Simulation summary

ωB97M-V//ωB97X-D3(BJ) gives the unimolecular decomposition of CClBr3(g) to CClBr2(g) and Br(g) (remark: not checked against measurements) a bond dissociation energy (BDE) at 0 K of 2.21 eV. r2SCAN-D4//ωB97X-D3(BJ) gives the unimolecular decomposition of BCl2I(g) to BCl2(g) and I(g) (remark: not checked against measurements) a bond dissociation energy (BDE) at 0 K of 3.29 eV. CCSD(T)//ωB97X-D3(BJ) predicts that the gas-phase dissociation AlCl(NHMe) → AlCl + NHMe (remark: not checked against measurements) has a bond dissociation energy (BDE) at 0 K of 2.18 eV. ωB97M-V//ωB97X-D3(BJ) predicts that the gas-phase dissociation SnMe3(O2CH) → SnMe3 + O2CH (remark: not checked against measurements) has a bond dissociation energy (BDE) at 0 K of 4.32 eV. B2GP-PLYP-D3(BJ)//ωB97X-D3(BJ) gives the unimolecular decomposition of SnOI(g) to SnI(g) and O(g) (remark: not checked against measurements) a bond dissociation energy (BDE) at 0 K of 3.24 eV. PBE0-D3(BJ)//ωB97X-D3(BJ) predicts that the gas-phase dissociation ZrCp2Cl → ZrCpCl + Cp (remark: not checked against measurements) has a bond dissociation energy (BDE) at 0 K of 4.41 eV. r2SCAN-D4//ωB97X-D3(BJ) gives Si–SiH3 bond cleavage in gas-phase Si(SiH3) (remark: not checked against measurements) a bond dissociation energy (BDE) at 0 K of 2.41 eV. PBE0-D3(BJ)//ωB97X-D3(BJ) gives the gas-phase dissociation nPrOH → C2H5 + CH2OH (parent molecule: 1-propanol) (remark: not checked against measurements) a bond dissociation energy (BDE) at 0 K of 3.47 eV. PBE0-D3(BJ)//ωB97X-D3(BJ) predicts that the gas-phase dissociation C5F12 → n-C3F7 + C2F5 (parent molecule: perfluoropentane) (remark: not checked against measurements) has a bond dissociation energy (BDE) at 0 K of 3.34 eV. PBE0-D3(BJ)//ωB97X-D3(BJ) gives the unimolecular decomposition of InOF(g) to InF(g) and O(g) (remark: not checked against measurements) a bond dissociation energy (BDE) at 0 K of 1.89 eV. B2GP-PLYP-D3(BJ)//ωB97X-D3(BJ) gives the gas-phase dissociation In(NCO)3 → In(NCO)2 + NCO (remark: not checked against measurements) a bond dissociation energy (BDE) at 0 K of 3.62 eV. B2GP-PLYP-D3(BJ)//ωB97X-D3(BJ) predicts that the gas-phase dissociation Nb(NtBu)(NEt2)3 → Nb(NEt2)3 + NtBu (remark: not checked against measurements) has a bond dissociation energy (BDE) at 0 K of 6.13 eV. B2GP-PLYP-D3(BJ)//ωB97X-D3(BJ) predicts that the gas-phase dissociation CoCp(OH2) → CoCp + H2O (remark: not checked against measurements) has a bond dissociation energy (BDE) at 0 K of 0.86 eV. CCSD(T)//ωB97X-D3(BJ) predicts that the gas-phase dissociation Co(SiH3)(CO) → Co(CO) + SiH3 (remark: not checked against measurements) has a bond dissociation energy (BDE) at 0 K of 2.66 eV. ωB97M-V//ωB97X-D3(BJ) predicts that the gas-phase dissociation RuF4 → RuF3 + F (remark: not checked against measurements) has a bond dissociation energy (BDE) at 0 K of 3.28 eV. PBE0-D3(BJ)//ωB97X-D3(BJ) gives the gas-phase dissociation InClBr → InCl + Br (remark: not checked against measurements) a bond dissociation energy (BDE) at 0 K of 1.48 eV.